With DFT (PBEsol), we obtain for MnB2ZrO6 (#148) an effective mass of electrons of 1.44 m_e.

Calculations on BaCaHf2O6 (#38) with DFT (PBE) yield an effective mass of electrons of 0.63 m_e.